Computed values

According to ωB97M-V/SMD//B3LYP-D4, the first intermediate in the aqueous cleavage of the Zr-N bond of ZrF3-NH2 (a cluster model of the oxidised surface of a nitride of Zr) by H2O2 (keeping its O-O bond) (3 further explicit waters, etchant at 1 mol/L, a path on which the metal first binds the new group; at this point: with the bond whole and a new group other than water on the metal) has a Zr(central)–N(leaving) Wiberg index of 0.34, an IAO atomic charge at the Zr centre of 1.81 e and a net atomic charge of the leaving N from IAO population analysis of -0.81 e.